Computed values

| Compound | Space group | Functional | Remark | Result |
|---|---|---|---|---|
| trigonal SrIrRhSe₆ | No. 149 | MVS | - | density of states within about 0.2 eV of the Fermi level 0.394 states/eV per atom |
| cubic HfV₄W | No. 216 | PBEsol | without LO-TO splitting | highest zone-center phonon 363 cm⁻¹ |
| orthorhombic CdZn₃TeSSe₂ | No. 38 | MACE-MPA-0 (machine-learned potential) | - | volume 25.9 Å³ per atom |
| monoclinic GaAl₃P₃Sb | No. 8 | PET-OMat-S (machine-learned potential) | - | lowest optical phonon at the zone centre (negative if imaginary) 59.42 cm⁻¹ |